At the r²SCAN level, a Ga atom (bonded to 4 O; to 5 O without the defect; 2.29 Å from the defect) at an O vacancy holding one H (charge +1; as H on metal; the missing O was bonded to 1 In, 1 Ga and 1 Zn; nearest metals In at 1.9 Å, Ga at 2.3 Å, Zn at 2.4 Å, In at 2.8 Å and In at 3.4 Å) in amorphous InGaZnO4 (remark: not checked against measurements; a learned potential made the glass; without the cell's charged background, about 0.2 eV higher per unit of positive charge; with the core hole its sign may differ) shows an initial-state Ga 1s core-level shift (CLS) from the mean Ga binding energy in the defect-free film of 0.46 eV and a defect-induced initial-state shift in the Ga 1s binding energy of the same atom of 0.36 eV.
At the r²SCAN level, a Ga atom (bonded to 5 O; 3.82 Å from the defect) at interstitial H (charge -1; as H on metal; nearest metals Ga at 1.6 Å, Ga at 2.6 Å, Ga at 3.1 Å, Ga at 3.2 Å and Ga at 3.3 Å) in amorphous InGaO_x (In/Ga = 1/5) (remark: not checked against measurements; a learned potential made the glass; usually not the lowest form at this charge; without the cell's charged background, about 0.2 eV higher per unit of positive charge; with the core hole its sign may differ) shows an initial-state Ga 1s core-level shift (CLS) from the mean Ga binding energy in the defect-free film of -0.05 eV and a defect-induced initial-state shift in the Ga 1s binding energy of the same atom of -0.10 eV.
At the r²SCAN level, a Ga atom (bonded to 4 O; 3.42 Å from the defect) at an O vacancy holding one H (charge -1; as H on metal; the missing O was bonded to 3 Ga; nearest metals Ga at 1.3 Å, Ga at 2.0 Å, Ga at 2.4 Å, Ga at 3.0 Å and Ga at 3.5 Å) in amorphous GaZnO_x (Ga/Zn = 5/1) (remark: not checked against measurements; a learned potential made the glass; metals trap two of the electrons, and in HSE06 such forms are almost never as stable as charge +1; without the cell's charged background, about 0.2 eV higher per unit of positive charge; with the core hole its sign may differ) shows an initial-state Ga 1s core-level shift (CLS) from the mean Ga binding energy in the defect-free film of 0.15 eV and a defect-induced initial-state shift in the Ga 1s binding energy of the same atom of -0.03 eV.
According to r²SCAN, a Ga atom (with a share of the trapped electrons; neighbours O at 1.87, 1.90 and 1.93 Å; nearest metal Ga at 2.46 Å; 1.66 Å from the defect) at an O vacancy (charge 0; the missing O was bonded to 3 Ga; nearest metals Ga at 1.7 Å, Ga at 1.9 Å, Ga at 3.1 Å, Ga at 3.2 Å and Ga at 3.7 Å) in a-Ga2O3 (remark: not checked against measurements; a learned potential made the glass; includes a lasting rearrangement of the glass; with the core hole its sign may differ) has an initial-state Ga 1s core-level shift (CLS) from the mean Ga binding energy in the defect-free film of -0.05 eV and a defect-induced initial-state shift in the Ga 1s binding energy of the same atom of -0.03 eV.
According to r²SCAN, a Ga atom (bonded to 4 O; 3.85 Å from the defect) at an O vacancy (charge 0; the missing O was bonded to 2 Ga and 1 Zn; nearest metals Ga at 1.5 Å, Ga at 1.8 Å, Zn at 2.7 Å, Ga at 3.4 Å and Zn at 3.5 Å) in a-In–Ga–Zn–O with cation ratio In:Ga:Zn = 1:3:2 (remark: not checked against measurements; a learned potential made the glass; with the core hole its sign may differ) has an initial-state Ga 1s core-level shift (CLS) from the mean Ga binding energy in the defect-free film of 0.17 eV and a defect-induced initial-state shift in the Ga 1s binding energy of the same atom of 0.07 eV.
At the r²SCAN level, a Ga atom (bonded to 4 O; 3.99 Å from the defect) at an O vacancy holding one H (charge +1; as H on metal; the missing O was bonded to 3 In; nearest metals In at 2.0 Å, In at 2.2 Å, In at 2.2 Å, Ga at 3.0 Å and Zn at 3.1 Å) in a-In–Ga–Zn–O with cation ratio In:Ga:Zn = 4:2:3 (remark: not checked against measurements; a learned potential made the glass; without the cell's charged background, about 0.2 eV higher per unit of positive charge; with the core hole its sign may differ) shows an initial-state Ga 1s core-level shift (CLS) from the mean Ga binding energy in the defect-free film of 0.34 eV and a defect-induced initial-state shift in the Ga 1s binding energy of the same atom of 0.24 eV.